Simulation summary

crystal, symmetry, system, theory, remark, result, measured
ScHf3N4, "Pm-3m, cubic", "neutral N vacancy (V_N) (next to 6 Hf), 32-atom cell", r2SCAN, -, average outward breathing displacement of the defect's nearest neighbours 0.007 Å; displacement d_max of the most displaced host atom 0.020 Å, -
WSn3S5Se3, "Cm, monoclinic", "neutral W-on-Se antisite defect (W_Se) (site 2 of 3), 24-atom cell", r2SCAN+SOC, -, N(E) within ~0.4 eV of EF 0.430 states/eV per atom, -
Au3CuIn2Sn6, P-3m1, "(10-10) surface, 11.4 Å film", PBEsol, -, work function Φ 4.2 eV, -
(100)-oriented zinc tantalate surface, "Imm2, orthorhombic", 8.4 Å film, PBEsol, -, surface energy γ 1.1 J m⁻², -
Cs3PS3, R3m, "neutral S vacancy, 28-atom cell", PBEsol, -, calculated gap between the highest occupied and lowest unoccupied levels 1.109 eV, -
La2RhIn8, "Cmmm, orthorhombic", "Pb on the In site (Pb_In) (site 1 of 3), 1 in 24", HSE06, -, substitutional energy 0.0 eV, -
HfZr6In, "P-6m2, hexagonal", -, LDA, doubtful: it includes the strain energy of another functional's geometry, formation energy -0.1 eV atom⁻¹, -
Sc3Pd2In3, "P-62m, hexagonal", "Al on the In site (Al_In), 1 in 9", PET-OMat-S (machine-learned potential), -, substitutional energy 0.1 eV, -
(100)-oriented YScAg4 surface, "Cmmm, orthorhombic", 5.1 Å film, HISS, -, N(E) within ~0.2 eV of EF 0.585 states/eV per atom, -
indium(III) telluride, "P1, triclinic", "nanosheet, 3 layers", HSE06+D3(BJ), -, calculated minimum vertical band gap 0.663 eV, bulk In2Te3 (F-43m): smallest direct gap = 1.14 eV (298 K)
Hf3Mn2Pd, P4/mmm, -, r2SCAN+rVV10, -, N(E) within ~0.2 eV of EF 0.386 states/eV per atom, -
Pb3Zn2S5, C2/m, "(010) surface, 6.1 Å film", HSE06, -, surface energy γ 0.4 J m⁻², -